Calculated properties

With HSE, we obtain for Si on Ga's site next to a vacancy of Zn in InGaZnO4 (P2/m) (Ga and Zn ordered in rows, charge 0, spin 1/2, about C1 symmetry, nucleus: O with 1 Ga at 1.89 Å and 1 Zn at 1.99 Å, with the most spin) (remark: this charge is never the stable one) a PAW-sphere p spin population of the atom of 0.688 electrons.